First-principles data

crystal, space group, method, average volume per atom [Å³/atom]
orthorhombic FeRhO2(SO4), "C222, #21", r2SCAN+U+rVV10, 13.9
tetragonal Co5Zn4, "I4/mmm, #139", r2SCAN, 11.8
monoclinic CrV2O6, "Pc, #7", r2SCAN+U, 9.9
cubic Ir4Ge3, "I-43d, #220", r2SCAN, 16.8